DFT results

Calculations on Si2V3(1 1 1) surface [P4/mbm] with DFT (PBEsol) yield a surface energy of 2.50 J/m². With r²SCAN+rVV10, we obtain for the (201) surface of Zr3BeP2 [Pnma] a surface energy of 2.23 J/m².